[r2SCAN+rVV10] RbCmS4 (P4/nbm): Rb 4p PDOS per atom integrated over occupied states = 6.0, centre of gravity of the occupied Rb 4p states with respect to the top of the valence band = -11.18 eV, Cm 6d orbital occupancy per atom = 2.0, Cm 5f orbital occupancy per atom = 7.1, mean energy of filled Cm 5f states referenced to the top of the valence band = -2.90 eV, S 3p PDOS per atom integrated over occupied states = 4.5
[DFT-r2SCAN] Ni2MnAl (Fm-3m): Ni 3d PDOS per atom integrated over occupied states = 8.9, Ni 3d-band center vs. EF (occupied states) = -2.55 eV, Mn 3d PDOS per atom integrated over occupied states = 5.6, Mn 3d-band center vs. EF (occupied states) = -3.05 eV, Al 3p PDOS per atom integrated over occupied states = 2.8, Al 3p-band center vs. EF (occupied states) = -4.00 eV
[DFT-r2SCAN] LaCuAu4Ga2 (R-3m): La 5d PDOS per atom integrated over occupied states = 2.1, La 5d-band center vs. EF (occupied states) = -2.60 eV, La 4f PDOS per atom integrated over occupied states = 0.2, La 4f-band center vs. EF (occupied states) = -2.16 eV, Cu 3d PDOS per atom integrated over occupied states = 9.8, Cu 3d-band center vs. EF (occupied states) = -2.56 eV
[r2SCAN+U] BiCe3O4Cl4 (Pmm2): Bi 6p PDOS per atom integrated over occupied states = 1.3, centre of gravity of the occupied Bi 6p states with respect to the top of the valence band = -5.33 eV, O 2p PDOS per atom integrated over occupied states = 4.8, centre of gravity of the occupied O 2p states with respect to the top of the valence band = -3.96 eV, Cl 3p PDOS per atom integrated over occupied states = 5.5, centre of gravity of the occupied Cl 3p states with respect to the top of the valence band = -4.15 eV